Computed values

Within PBEsol, randomly distributed substitutional Ge on Al sites in AlRu in No. 221 (50% of Al sites, equivalent to 25.0 per 100 total lattice sites) is found to have a shortest distance from Al to the nearest Al of 2.89 Å, a shortest distance from Al to the nearest Ge of 2.92 Å, a shortest distance from Al to the nearest Ru of 2.53 Å, a shortest distance from Ge to the nearest Ge of 2.98 Å, a shortest distance from Ge to the nearest Ru of 2.49 Å and a shortest distance from Ru to the nearest Ru of 2.86 Å. Within PBEsol, randomly distributed substitutional Al on Ni sites in AlNi3 in No. 221 (8% Ni-site defects, equivalent to 5.8 in every 100 lattice sites, spins initialized ferromagnetically) is found to have a shortest distance from Al to the nearest Al of 2.53 Å, a shortest distance from Al to the nearest Ni of 2.34 Å and a shortest distance from Ni to the nearest Ni of 2.40 Å.